Ta₂TiWO₈ (Cm) by DFT-r2SCAN => V/N 13 Å^3/atom